TiZrN2 in P-6m2, No. 187, (11-20) face, 9.1 Å thick film by LDA => work function 3.8 eV
ZrTa2C3 in Pmmn, (010) surface, 9.1 Å film by GGA-PBE => work function 3.4 eV
Mo3InTe3 in P63/m, (0001) surface, 4.6 Å film by r²SCAN => work function 4.7 eV
AlTiAs in Fdd2, No. 43, (010) face, 6.7 Å thick film by revPBE => work function 3.9 eV